DFT results

In2Au8Ag3 [#65] by DFT (r2SCAN) → small-sphere absorption in water over the 400–700 nm range 26 μm²/μm³, small-sphere absorption in water over the 700–1350 nm range 2.4 μm²/μm³
CaIn2GaSn [Cmcm] by DFT (r2SCAN) → spectral width of the hyperbolic regime 0.00 eV, avg. Im ε_inter for λ from 800 to 2500 nm 81
PdV3 [#65] by DFT (r2SCAN) → ⟨q_Bader⟩(V) 0.27 e, ⟨q_Bader⟩(Pd) -0.80 e
BiCdSb [#12] by r2SCAN+rVV10 → N(EF) 0.39 per eV per atom
Ni(VO)2(PO4)2·4H2O [#87] by r2SCAN+U → bulk modulus B 80 GPa
C12H10Br2HgN2 [#2] by r2SCAN+rVV10 → formation energy 0.0 eV per atom
ScFrF4 [#63] by DFT (r2SCAN) → formation energy -3.9 eV per atom
K3Y2BiO6 [C2/m] by r2SCAN shifted to the HSE06 gap → refractive index at 589 nm normal to the ab plane 1.95, a-axis refractive index at 589 nm 2.07, refractive index nb at 589 nm 2.07
InNi5Y12 [#71] by DFT (r2SCAN) → volume 25 Å^3/atom
Au3K2RbSb2 [#166] by r2SCAN+rVV10 → energy above hull (E_hull) 0.0 meV/atom, cohesive energy Ec 2.98 eV per atom, ρ 6.88 g cm⁻³, DFT+SOC formation energy -0.510 eV per atom
PaNiKS3 [#63] by DFT (r2SCAN) → 11 component of the elastic stiffness tensor in Voigt notation 118 GPa, 12 component of the elastic stiffness tensor in Voigt notation 22.4 GPa, 13 component of the elastic stiffness tensor in Voigt notation 10.9 GPa, 22 component of the elastic stiffness tensor in Voigt notation 43.7 GPa, 23 component of the elastic stiffness tensor in Voigt notation 22.5 GPa, 33 component of the elastic stiffness tensor in Voigt notation 152 GPa
ZrTiRh2Bi2 [Pm] by DFT (r2SCAN) → m* of holes at 3° from the a-axis 0.68 mₑ, hole effective mass at 3° from the normal to the ab plane 0.73 mₑ, mh* along b 0.76 mₑ
Mg2NbPt3Bi3 [Cc] by DFT (r2SCAN) → ⟨q_Bader⟩(Mg) 1.62 e, ⟨q_Bader⟩(Nb) 1.43 e, ⟨q_Bader⟩(Pt) -1.62 e, ⟨q_Bader⟩(Bi) 0.06 e
C5H3N3 [#19] by r2SCAN+rVV10 shifted to the HSE06 gap → long-wavelength refractive index 1.77, electronic contribution to the dielectric constant 3.12, index of refraction n for 589 nm light 1.81, Δn (long-wavelength limit) 0.414, birefringence (λ = 589 nm) 0.450, Abbe's number 27
UIn3 [Pm-3m] by DFT (r2SCAN) → maximum local spin magnetic moment μ_spin within a sphere 2.56 Bohr magnetons [measured: ordered moment = 1 μB (AuCu3 type, for U, neutron diffraction or Mössbauer)]
Cs2NaTl3Cl6 [C2/m] by r2SCAN+rVV10 → formation energy -1.7 eV per atom
MnCsH3 [#194] by DFT (r2SCAN) → electron eff. mass (ab plane) 1.4 mₑ, electron mass parallel to the c-axis 0.62 mₑ
CoMgF6 [#163] by r2SCAN+U shifted to the HSE06 gap → direct absorption onset at α = 1 μm⁻¹ 3.70 eV, theoretical offset of the absorption onset above the band gap 0.17 eV, direct absorption onset at α = 10 μm⁻¹ 4.11 eV, optical absorption coefficient for vertical transitions at a wavelength of 589 nm 0.00 per μm, ideal solar cell efficiency η (thickness L = 0.5 μm, direct absorption) 0.5 %
PdMn4Ta5 [#123] by DFT (r2SCAN) → interband ε2 at 0.5 eV 68, interband ε2 at 0.75 eV 66, interband ε2 at 1 eV 28, interband ε2 at 1.25 eV 22, interband ε2 at 1.5 eV 30, interband ε2 at 2 eV 30
mercurous bromide [#139] by r2SCAN+rVV10 → average Bader volume of Hg 27.4 Å³, average Bader volume of Br 32.3 Å³
Fe2Ra2LiN3 [#15] by DFT (r2SCAN) → volume 18 Å^3/atom
TiP4O12 [#15] by hybrid DFT (HSE06) → theoretical band gap 4.2 eV
PtK2TeSe [#44] by r2SCAN+rVV10 → electron effective mass mn* (density of states) 2.2 mₑ, electron effective density of states (Nc) at 300 K 8.1e+19 cm^-3, ΔE to next CB 2.20 eV, effective mass of a hole (m*h) 1.6 mₑ, density-of-states mass md* for holes 2.7 mₑ, effective DOS Nv (T = 300 K) 1.1e+20 cm^-3
Ir6RhMn2 [#12] by DFT (r2SCAN) → bulk modulus B 275 GPa